Calculated properties

According to TASK on r2SCAN geometries, InGaZnO4 (R3m) with Nb on 4% of the Ga sites (4.9×10²⁰ cm⁻³) (crystal with Ga and Zn in separate layers, periodic array of neutral dopants, at the undoped r2SCAN lattice, site symmetry m, no spin-orbit coupling) (remark: not checked against measurements) has a band center of the second-lowest Nb d-derived conduction-band level relative to E_VBM of 3.77 eV, a minimum energy of the second-lowest Nb d band within the conduction band, measured from the valence-band edge of 3.76 eV, an upper edge of the second-lowest Nb d resonance in the conduction band relative to the VBM of 3.77 eV, a filling of the second-lowest niobium d level in the conduction band of 5 % and a second-lowest Nb d conduction-band level weight on Nb of 74 %.